Calculations on rhombohedral Al2I6Sn (space group R3, #146) with r2SCAN+D3(BJ) yield a conduction-band effective mass of 2.38 mₑ. Calculations on tetragonal CuInNSc2 (space group P4/mmm, #123) with PBEsol (remark: doubtful) yield a Drude plasma energy ħω_p averaged over directions of 4.388 eV, an unscreened plasma frequency along c of 4.073 eV and a ρλ along the c-axis of 14.05 10⁻¹⁶ Ω m². Calculations on TiCo2Ge (space group Fm-3m) with PBEsol+SOC yield a N(E) within ~0.2 eV of EF of 0.424 states/eV per atom, a largest local magnetic moment (spin contribution) of 1.002 Bohr magnetons and a highest atom-resolved orbital moment mL in absolute value of 0.030 Bohr magnetons. Calculations on tetragonal GeS2 (space group I-42d, #122) (ε_biax = +3% in the (001) plane) with HSE06 yield a perpendicular strain ε⊥ along the (001) normal of -2.940 %. With optPBE-vdW, we obtain for orthorhombic IrNiW2 (space group Pmmm, #47) a N(E) within ~0.4 eV of EF of 0.713 states/eV per atom. With PBEsol, we obtain for tetragonal B2CPt2Sr (space group I4/mmm, #139) a lowest q = 0 optical phonon frequency ν_opt (minus sign if imaginary) of 109.6 cm^-1, a basal-plane resistivity due to electron-phonon scattering at 300 K of 15.43 micro-ohm cm, a ρc (phonon-limited, 300 K) of 12.19 micro-ohm cm, an electron-phonon coupling strength λ of 0.218 and an average distance an electron travels between collisions at 300 K of 20.33 nm. With EAM (force field), we obtain for orthorhombic AgCoNi (space group Imm2, #44) (in the unit cell of CoNiCu) (remark: without LO-TO splitting) a highest-frequency Γ mode without LO–TO splitting of 304 cm^-1. With SOGGA, we obtain for PdSn (space group P63/mmc) a formation energy per atom of -0.57 eV/atom. With r²SCAN, we obtain for tetragonal Ga2SeSi (space group I-42d, #122) (ε_biax = -1% in the (100) plane) a theoretical Eg of 1.37 eV. Calculations on In3Ga2P3Sb2 (space group R3m) (+3% uniaxial strain along [1-100]) with r²SCAN (remark: without LO-TO splitting) yield a highest-frequency Γ mode without LO–TO splitting of 352 cm^-1. With PBEsol, we obtain for monoclinic ordered ZnTe0.75Se0.25 (space group Cm, #8) (remark: doubtful) a direction-averaged optical dielectric constant of 7.235 and a n∞ (orientational average) of 2.690. With mTASK, we obtain for tetragonal Ba3O7Ti2 (space group I4/mmm, #139) a theoretical Eg of 2.97 eV.